Calculated properties

Crystal & Space group & Method & Result \\
\hline
Ir$_{5}$VZr$_{2}$B$_{2}$ & P4/mbm & DFT-PBE & cell volume per atom 14.0 Å^3/atom \\
2H-barium nickel trioxide & P6$_{3}$/mmc & PBE+U & magnetic moment 0.00 μB per atom \\
Sr3Zn2As4 & C2/m & r2SCAN+rVV10 & magnetic moment 0.00 μB per atom \\
Pd$_{2}$CuLiCl$_{6}$ & P-1 & r2SCAN+rVV10 & magnetic moment 0.00 μB per atom \\